DFT results

Crystal & Symmetry & Case & Functional & Remark & Net spin moment of the cell [μB] & Largest spin moment on one atom [μB] \\
\hline
Ga5Al3As6Sb2 & Pm & neutral As vacancy (site 6 of 6), 32-atom cell & r2SCAN & doubtful & 0.333 & 0.045 \\